Computed values

Crystal; Symmetry; Method; Result
SrAgIn6; P4/mmm, no. 123; r2SCAN meta-GGA; "Sr-site Vzz 1.18 ×10²¹ V/m²; EFG asymmetry (Sr) 0.00; magnitude of e²qQ/h at the Sr site 8.74 MHz; frequency of the uppermost Sr NQR line 1.46 MHz; Ag-site Vzz 1.77 ×10²¹ V/m²; EFG asymmetry (Ag) 0.00"
Nb4GaSnC2; P-6m2, no. 187; r2SCAN meta-GGA; "Ga-site Vzz -13.7 ×10²¹ V/m²; EFG asymmetry (Ga) 0.00; magnitude of e²qQ/h at the Ga site 56.4 MHz; frequency of the uppermost Ga NQR line 28.2 MHz; Sn-site Vzz -25.4 ×10²¹ V/m²; EFG asymmetry (Sn) 0.00"
CsLiNpSe3; Cmcm, no. 63; r2SCAN+rVV10; "Cs-site Vzz 6.09 ×10²¹ V/m²; EFG asymmetry (Cs) 0.10; magnitude of e²qQ/h at the Cs site 0.505 MHz; frequency of the uppermost Cs NQR line 0.108 MHz; Li-site Vzz 0.049 ×10²¹ V/m²; EFG asymmetry (Li) 0.86"
Ag2BrF2; Immm, no. 71; r2SCAN meta-GGA; "F-site Vzz 3.01 ×10²¹ V/m²; EFG asymmetry (F) 0.29"